Calculated properties

wurtzite GaN with 4.17% Be and 4.17% Ti on the cation sublattice, zero pressure, single Ga44Be2Ti2N48 SQS realization, uniform (no nucleation or domain walls) switching through the layered hexagonal structure; r²SCAN (remark: not checked against measurements); switching barrier: 440.3 meV per formula unit; energy of the reversed state relative to the start, with the dopants left in place: -0.7 meV per formula unit; spontaneous polarization (half the charge switched along c): 133.8 μC/cm²
ZrF4(100) in the β phase, ligand transfer F* + TiCl4 → Cl* + TiFCl3, which hands Cl to a top Zr atom (originally bonded to 6 F; already with 2 Cl in place of as many F), 1.54 nm² slab cell; rev-vdW-DF2//r²SCAN+rVV10 (remark: not checked against measurements); adsorption energy before reaction (negative if bound): -0.49 eV
As DB with one Al, one Ga and one In back bond near the Al2O3/As-terminated In0.5Ga0.5As(001) interface, 1.1 Å into the In0.5Ga0.5As from interface 1, the upper As-terminated (001) face of In0.5Ga0.5As against Al2O3, total charge 0, reaction: As-H + H2O → As-OH + H2; RPBE (remark: one path at one site in one model; an end point may not be fully relaxed; may include a change elsewhere in the stack; the path dips below its end; not checked against measurements); reaction energy (final less initial state): 0.98 eV
gaseous AgBr, name: silver monobromide; CCSD(T)//ωB97X-D3(BJ); adiabatic electron affinity: 1.58 eV
monoclinic HfO2(001) on amorphous SiO2, O atom (bonded to 4 Hf at 2.14 to 2.31 Å; 2.3 Å from the defect's centre; 5.2 Å into the monoclinic HfO2 from the interface) at an O vacancy (charge +1; spin moment 1 μB; 5.9 Å into the monoclinic HfO2 from the interface) in a stack; HSE06 (remark: one small model of the interface); intrinsic-atomic-orbital (IAO) charge of O (ground state): -0.81 e
amorphous indium gallium oxide with an atomic In:Ga ratio of 1:5, Ga atom (with a share of the trapped electrons; neighbours O at 1.93, 1.97 and 2.00 Å; nearest metal Ga at 3.08 Å; 2.16 Å from the defect) at interstitial H (charge -1; as a hydroxyl; nearest metals Ga at 2.2 Å, Ga at 2.3 Å, In at 2.7 Å, Ga at 3.3 Å and Ga at 3.6 Å); HSE06 ΔSCF on r²SCAN geometries (remark: not checked against measurements; a learned potential made the glass; the structure isn't a minimum in HSE06; it may ionize in a larger cell; metals trap two of the electrons, and in HSE06 such forms are almost never as stable as charge +1; without the cell's charged background, about 0.2 eV higher per unit of positive charge); core-level Ga 2p binding-energy shift (relative to its element's mean in the defect-free film): -1.59 eV
α-Al2O3 in R-3c, #167, interstitial iridium atom, charge -2, spin 1/2, about C1 symmetry, nucleus: Al with 4 O at 1.76 to 1.90 Å and 1 Ir at 2.25 Å, 2.25 Å from the atom with the most spin; PBEsol on HSE06 geometries (remark: a lower, rearranged state exists; the isotropic part lacks core polarization); isotropic ²⁷Al hyperfine coupling a: -2.30 MHz; axial ²⁷Al hyperfine coupling b (A∥ = a + 2b): 1.28 MHz
diffusion of the pair of substitutional Al and a vacancy on Si sites along the (011) twin boundary in MnP-type NiSi; RPBE (remark: not checked against measurements); segregation energy from the same defect in bulk NiSi (negative if bound): -0.26 eV
wurtzite AlN with Mg on 16.7% of the cation sites and Ti on 16.7% of the cation sites, (0001) film at +1% biaxial strain, one quasi-random Al32Mg8Ti8N48 cell, uniform polarization reversal through the layered hexagonal structure; r²SCAN+rVV10; volume per cation site (at the transition state): 19.55 Å³; c/a ratio (at the transition state): 1.355; theoretical band gap (at the transition state): 0.64 eV
α-quartz SiO2, phosphorus–tin complex (P(Si)–Sn(Si)), total magnetic moment 1 μB for q = 0 and 0 μB for q = -1, metastable configuration at q = -1; DD-r²SCAN (remark: such values missed their lab check); emission width at 0 K (electron capture at charge 0): 0.63 eV; emission width at 0 K (hole capture at charge -1): 0.61 eV
monoclinic ZrO2(001) bearing 7.5 bridging OH per nm² (hydroxylated), reaction O-AlMe(OiPr)* + H2O → O-Al(OH)(OiPr)* + CH4 (co-reactant's ligand exchange; following O-H* + AlMe2(OiPr) → O-AlMe(OiPr)* + CH4; the grafted Al is bonded to two O and one OH of the surface), A_cell = 1.07 nm²; transition-state theory on HSE06-D3(BJ)//r²SCAN+rVV10 (remark: r2SCAN+rVV10 missed its lab check on barriers); log10 of the rate of crossing the barrier in s⁻¹ (from the gas at 1 Torr, per free site, 200 °C): 1.4; log10 of the rate of crossing the barrier in s⁻¹ (from the gas at 1 Torr, per free site, 300 °C): 1.4; log10 of the rate of crossing the barrier in s⁻¹ (from the gas at 1 Torr, per free site, 400 °C): 1.4; log10 of the rate constant of crossing the barrier in s⁻¹ (from the adsorbed state, 100 °C): 1.1; log10 of the rate constant of crossing the barrier in s⁻¹ (from the adsorbed state, 200 °C): 3.4; log10 of the rate constant of crossing the barrier in s⁻¹ (from the adsorbed state, 300 °C): 4.9
amorphous indium gallium oxide with an atomic In:Ga ratio of 1:2, Ga atom (bonded to 4 O at 1.77 to 1.89 Å), melt-quench model no. 5, without defects; HSE06 on r²SCAN geometries (remark: such values missed their lab check; a learned potential made the glass; the sign means little, as η is near 1); quadrupole coupling C_Q of ⁷¹Ga: -22.8 MHz
monoclinic HfO2, indium–niobium complex (In(Hf)–Nb(Hf)), charge -1, spin 1/2, about C1 symmetry, nucleus: In with 7 O at 2.12 to 2.39 Å, part of the defect, 3.84 Å from the atom with the most spin; PBEsol on HSE06 geometries (remark: the isotropic part lacks core polarization); isotropic ¹¹⁵In hyperfine coupling a: 253 MHz; axial ¹¹⁵In hyperfine coupling b (A∥ = a + 2b): 1.84 MHz
near-interface O_i at the GaN(0001)/Al2SiO5 interface, GaN(000-1) N-face/amorphous Al2SiO5, interface 2, 4.6 Å into the Al2SiO5, bonds to 2 Al + 1 O (q = 0), to 2 Al (q = -2); HSE06 (remark: one site in one model; a metastable level; includes a wider rearrangement of the stack; the defect moves or rebonds away from this site; its depth differs with its charge; this method missed its lab check; includes rebonding); vertical level above valence band of GaN (charge -1 to -2): 3.74 eV; relaxation energy after the vertical transition (charge -1 to -2): 2.80 eV; mass-weighted displacement ΔQ between the charge states (-1/-2): 20.2 amu^½ Å
amorphous indium zinc oxide with an atomic In:Zn ratio of 1:2, O atom (bonded to 1 In and 3 Zn; 3.14 Å from the defect) at an O vacancy holding one H (charge -1; as H on metal; the missing O was bonded to 3 Zn; nearest metals Zn at 1.7 Å, Zn at 1.7 Å, Zn at 2.8 Å, Zn at 3.1 Å and In at 3.1 Å); HSE06 on r²SCAN geometries (remark: such values missed their lab check; a learned potential made the glass; it may ionize in a larger cell; metals trap two of the electrons, and in HSE06 such forms are almost never as stable as charge +1; includes a lasting rearrangement of the glass); quadrupole coupling C_Q of ¹⁷O: 1.90 MHz
H-covered Ge(110), neutral Se atom on Ge's site, 1.36 nm² cell; RPBE//r²SCAN+rVV10 (remark: r2SCAN+rVV10 missed its lab check; includes a rearrangement of the surface); segregation energy from the sixth atomic layer to the second atomic layer (negative if favourable): -0.67 eV
tantalum segregated at the Cu(111)∥Ti(0001) coincidence interface, one impurity atom per 0.66 nm², near-coincidence match of 4:3 surface cells, in-plane rotation 30°, misfit accommodated by straining the titanium -0.6% and -0.6%; r²SCAN (remark: not checked against measurements; an idealized interface, with no sites tried inside the Ti; the conductor would break within itself first); free-surface segregation energy from a substitutional site in bulk Cu (negative if bound) (solute on the Ti fracture surface): 1.10 eV
a 5-atom Pt cluster on β-Si3N4(10-10) with 4.5 NH2 and 4.5 NH per nm², lowest form found, unreacted with the surface; rev-vdW-DF2 (remark: the same calculation in r2SCAN+rVV10 missed its lab check; an atom lies within the surface; may include a change of the surface itself; a lower flat form between the capping groups may have been missed; rests on an intact structure that is metastable against reacting with the surface; the flat form isn't level); energy to detach one atom as an isolated adatom: 1.91 eV
R3m phase of InGaZnO4 with tin impurities occupying 4% of the zinc lattice sites (4.9×10²⁰ per cm³), Ga and Zn ordered into separate layers, periodic impurities in the neutral charge state, lattice vectors from r2SCAN before doping, SOC off; TASK on r²SCAN geometries (remark: the same calculation in HSE06 missed its lab check); theoretical change in the band gap (undoped host with as many electrons in jellium): -0.027 eV; rise of the absorption edge (undoped host with as many electrons in jellium): 1.041 eV; optical effective mass (undoped host with as many electrons in jellium): 0.417 m_e; unscreened plasma energy (undoped host with as many electrons in jellium): 1.80 eV
Al_6/TiO2(110) (rutile, clean surface); r²SCAN+rVV10 (remark: depends on the slab's thickness; this method missed its lab check; reactions weren't searched for, so a lower one may exist); energy of a form that breaks surface bonds, relative to the lowest intact form: -2.50 eV
gaseous LuS, name: lutetium monosulfide; binary-encounter-Bethe (BEB) theory on G0W0 levels//ωB97X-D3(BJ) (remark: not checked against measurements); electron-impact ionization rate coefficient (Maxwellian electrons, kT = 2 eV): 1.5e-15 m³/s; electron-impact ionization rate coefficient (Maxwellian electrons, kT = 3 eV): 7.6e-15 m³/s; electron-impact ionization rate coefficient (Maxwellian electrons, kT = 5 eV): 3.2e-14 m³/s; electron-impact ionization rate coefficient (Maxwellian electrons, kT = 10 eV): 1.1e-13 m³/s
amorphous In-Ga-Zn oxide (In:Ga:Zn = 2:1:1), Zn atom (neighbours O at 1.86, 1.94, 2.05 and 2.12 Å; nearest metal Zn at 2.71 Å; 2.72 Å from the defect) at an O vacancy (charge +2; the missing O was bonded to 2 In, 1 Ga and 1 Zn; nearest metals In at 2.1 Å, Ga at 2.4 Å, In at 2.7 Å, Zn at 2.7 Å and In at 3.5 Å); LAK on r²SCAN geometries (remark: such values missed their lab check; a learned potential made the glass); quadrupole coupling C_Q of ⁶⁷Zn: -26.9 MHz; field-gradient asymmetry η: 0.89
amorphous Hf2Si2O5N2, reaction Si-O + NH3 → Si-NH2 + H-O of one molecule with one Si-O bond, mean over 3 typical bonds; r²SCAN+rVV10 (remark: barely checked against measurements; a learned potential made the glass; probably about 0.2 eV too low, to judge by coupled cluster on molecules; the search is unsure in glasses with a metal; a higher saddle may lie on the way; at some sites a higher saddle may lie on the way; at some sites it includes a lasting rearrangement of the glass); transition-state energy (relative to the free gas and the empty glass): 2.79 eV
4H-SiC, germanium–silicon complex (Ge(Si)–Si(C)), Si_h–C_k site pair, total magnetization 1 μ_B (q = +1) and 0 μ_B (q = 0); r²SCAN (remark: the same atoms are lower as another defect; this method missed its lab check); transition level above valence band (+1/0): 0.06 eV; transition level below conduction band (+1/0): 2.55 eV